Calculated properties

According to r²SCAN, SrAl2TiO6 (P4/mmm) has a volume of 10 Å³ per atom.
At the PBEsol level, K2MgHgBr6 (P4/mmm, no. 123) (P = 4.5 GPa) shows a volume of 28 Å³ per atom.